Calculated properties

| compound | symmetry | system | functional | energy relative to the unstrained cell [meV/atom] | uniaxial stress, positive in tension [GPa] |
|---|---|---|---|---|---|
| TeSe₂ | R-3m | uniaxial strain ε = +1.5% along [1-100] | optPBE-vdW | 1.157 | 0.865 |